Calculated properties

We ran PBE+D4 on Cd2SSe in P3m1 (at 2 GPa) and found that its wavenumber of the lowest-lying optical phonon at the Brillouin zone centre (negative if imaginary) is 25.65 cm⁻¹.